1. Tb7HfS12 (Pnnm): r²SCAN+rVV10 Drude plasma energy (maximum over directions) 2.49 eV, plasma frequency anisotropy ωp,max/ωp,mid 3.7
2. orthorhombic Sr3Li2Ge3 (Cmcm): r²SCAN+rVV10 Drude plasma energy (maximum over directions) 2.90 eV, plasma frequency anisotropy ωp,max/ωp,mid 1.2